formula & symmetry & case & functional & remark & result \\
\hline
orthorhombic Ag2Cu3Al8 & #65 & (110) surface plane, 20.5 Å thick layer & optB86b-vdW & doubtful & work function 4.5 eV \\
orthorhombic InGaSe3 & #36 & freestanding sheet, 1 monolayer & PET-OMat-S+D3(BJ) (machine-learned potential) & - & formation energy from the elements -0.5 eV/atom \\
rhombohedral K2OsRuO6 & #166 & - & GGA-PBEsol & - & magnetization M 0.0 μ_B/atom \\
monoclinic Zr7C2N5 & #12 & neutral Zr vacancy defect (site 4 of 4), relative to the pure elements, supercell of 42 atoms & GGA-PBEsol & - & defect formation enthalpy ΔHf 8.4 eV \\
orthorhombic Fe3Al2B2 & #65 & (100) surface plane, 4.3 Å thick layer & r²SCAN & - & mean density of states in a window of roughly ±0.2 eV centred on EF 0.637 states/eV per atom; spin polarisation of the electronic states near the Fermi level -44.32 %; maximum spin magnetic moment on a single atom 2.923 μB \\
tetragonal AlSb & #136 & (100) surface plane, 11.2 Å thick layer & MACE-MPA-0 (machine-learned potential) & - & surface energy σ 0.3 J/m2 \\
tetragonal Ta2NbMo5 & #139 & (100) surface plane, 6.7 Å thick layer & r²SCAN & - & computed E_gap 0.0 eV \\
tetragonal TaWMo6 & #123 & neutral Mo vacancy defect (site 1 of 3), 32-atom host supercell & r²SCAN & - & mean density of states in a window of roughly ±0.4 eV centred on EF 0.579 states/eV per atom \\
huntite-type TmAl3B4O12 & - & neutral B vacancy defect (site 1 of 2), 40-atom host supercell & GGA-PBEsol & - & average displacement of first-nearest-neighbor atoms away from the defect site 0.016 angstrom; largest host-atom relaxation distance 0.032 angstrom \\
rhombohedral Ca4In3 & #148 & neutral Ca vacancy defect (next to 8 Ca and 6 In), In-rich environment, 28 atoms per supercell & GGA-PBEsol & - & defect formation enthalpy ΔHf -0.4 eV \\
monoclinic Ba2Bi2O2Te3 & #12 & - & SevenNet-0 (machine-learned potential) & - & formation energy from the elements -1.4 eV/atom \\
trigonal Hf2TaNb3N6 & #156 & neutral N vacancy defect (site 3 of 6), relative to the pure elements, supercell of 48 atoms & HSE & doubtful: it includes the strain energy of another functional's geometry & defect formation enthalpy ΔHf 3.2 eV \\